Calculated properties

According to r²SCAN, Ti2AlC (space group #194) (MAX phase, tensile loading along [10-10] under uniaxial-stress conditions) has a length of the most stretched Ti–C bond at 0% tensile strain of 2.103 Å, a length of the most stretched Ti–C bond at 1% tensile strain of 2.115 Å, a length of the most stretched Ti–C bond at 2.5% tensile strain of 2.134 Å, a length of the most stretched Ti–C bond at 5% tensile strain of 2.169 Å, a length of the most stretched Ti–C bond at 7.5% tensile strain of 2.208 Å and a length of the most stretched Ti–C bond at 10% tensile strain of 2.247 Å.